Computed values

Ba3Hg(PF6)8 (Amm2, No. 38)
functional: r²SCAN
formation enthalpy: -2.98 eV/atom

NaLaSi2Te2O12 (P312, No. 149)
functional: r2SCAN+rVV10
formation enthalpy: -2.25 eV/atom

ordered W1.5Mo1.5C2 (P63cm, No. 185), spin-restricted
functional: r²SCAN
formation enthalpy: 0.01 eV/atom

CuAl3PN5 (C2221, No. 20)
functional: r²SCAN
formation enthalpy: -1.10 eV/atom